At the PBE level, a neutral vacancy on the barium sublattice (VBa) in BaLi4P2 [I41/amd] (pure-element reservoirs, 28-atom supercell) (remark: doubtful: it includes the strain energy of another functional's geometry) shows an energy of formation of 4.75 eV.
According to PBE, Pd substituting for Ti in HfTiO4 [Pmma] (1 in 4) has an energy of substitution of 8.97 eV.
According to PBEsol, the (001) face of low cristobalite (SiO2) (8.8 Å thick layer) has a surface energy of 2.05 J/m². Measurements on SiO2 (amorphous) find a mean surface energy of 0.26 J/m² (296 K, total surface energy (enthalpy), heat of solution).
According to PBE, L12 Pd3Sn [Pm-3m] has a ΔH_f of -0.50 eV/atom.